Calculated properties

- a-HfO2 functionalized with OH at 6.7 groups/nm², surface Hf atom (bonded to 6 O, and to N of the adsorbate; 3.1 Å below the adsorbate-free surface's top heavy atom) beside the adsorbed product of the step O-H* + O-Hf(NMe2)3* → (O)2Hf(NMe2)2* + HNMe2 (earlier: Hf(NMe2)4 binds at O-H and loses NMe2 as HNMe2), θ = 0.84 nm⁻²: r2SCAN+rVV10 (remark: one small patch, and a learned potential made the glass; the product may have lower forms) shortest bond length Hf-O 2.01 Å, longest bond length Hf-O 2.35 Å, bond length Hf-N (to the adsorbate) 2.32 Å